Computed values

## hexagonal VRu₃ [P6₃/mmc, #194]
PBEsol results
density of states within about 0.2 eV of the Fermi level: 1.355 states/eV per atom

## Hf4AgIn3 [I4/mmm], +3% biaxial strain in the (100) plane
mBEEF results
density of states within about 0.2 eV of the Fermi level: 0.748 states/eV per atom